First-principles data

| Crystal | System | Functional | Remark | Lowest principal static dielectric constant | Middle eigenvalue of ε_static | Highest principal value of the static permittivity tensor |
|---|---|---|---|---|---|---|
| Ruddlesden-Popper phase Ca2HfO4 | (001) film at 0% biaxial strain, space group Pbca, the ideal Ruddlesden-Popper cell's axes a ≤ b, single domain at 0 K and fixed strain | LDA | not checked against measurements | 14.1 | 19.8 | 21.0 |
| Ba-substituted perovskite SrTiO3 (3 Ba on Sr sites per 4 formula units) | lowest arrangement found, (111) film at 0% biaxial strain, space group Pm, pseudocubic axes a ≤ b ≤ c, single domain at 0 K and fixed strain | PBEsol | the same calculation in r2SCAN+rVV10 missed its lab check; for one orientation of the dopants; the cell is polar, so this may be a frozen ferroelectric's response; omits the quantum motion that keeps real SrTiO3 non-polar | 44.6 | 85.3 | 107 |
| rutile cell of 8 TiO2 formula units with 2 Ti replaced with Ga and 2 H inserted interstitially | lowest arrangement found, stress-free, space group P1, the ideal rutile cell's axes a ≤ b, single domain at 0 K and fixed strain | r2SCAN+rVV10 with PBEsol's Born charges and ε∞ | this method missed its lab check; undoped rutile TiO2 comes out much too soft | 45.4 | 51.7 | 84.6 |
| rocksalt-structured MgO/BeO superlattice with (110) interfaces | 1 and 1 cation planes in turn, stress-free, space group P21, pseudocubic axes a ≤ b, single domain at 0 K and fixed strain | r2SCAN+rVV10 with PBEsol's Born charges and ε∞ | not checked against measurements; the rock-salt cell is probably only metastable; r2SCAN+rVV10 misses the rise in permittivity seen in real (Be,Mg)O films | 6.83 | 7.84 | 8.19 |